Calculated properties

compound & system & method & remark & principal ²⁹Si hyperfine value (smallest in size) [MHz] & principal ²⁹Si hyperfine value (middle in size) [MHz] & principal ²⁹Si hyperfine value (largest in size) [MHz] \\
\hline
Si-I & complex formed by a substitutional selenium impurity and the hydrogen interstitial (Se$_{\mathrm{Si}}$–H$_{\mathrm{i}}$), charge 0, spin 1/2, about C3v symmetry, nucleus: Si with 4 Si at 2.35 to 2.36 Å, 3.76 Å from the atom with the most spin, mean of 6 alike & DFT-HSE06 & the cell is far too small for this state; the isotropic part lacks core polarization & -19.4 & -20.4 & -22.7 \\